Y4Nb2In3C3 (C2/c) / r²SCAN / calculated E_gap 0.0 eV
C15H10O6Zn (P2/c, #13) / HSE06 / calculated E_gap 3.5 eV